Simulation summary

With r²SCAN+rVV10, we obtain for C34H28Cl4Cu2N2O8 [P-1] a formation energy of -0.2 eV per atom.